Calculated properties

HSE06 predicts that Mg3 N6 Ti1 Zr2 (space group C2/m, monoclinic) has a calculated band gap of 1.73 eV.

HSE06 predicts that Ba2 Eu1 O8 V2 (space group R-3m, rhombohedral) has a calculated band gap of 1.92 eV.

HSE06 gives Br8 Li5 Na3 (space group R-3m, rhombohedral) a calculated band gap of 5.79 eV.

HSE06 predicts that Mg3B7O13S (space group I-4c2) has a calculated band gap of 2.06 eV.